| Compound | Space group | Theory | Density of states within about 0.4 eV of the Fermi level [states/eV per atom] |
|---|---|---|---|
| cubic Ca2PtAu | Fm-3m | HSE12s | 0.386 |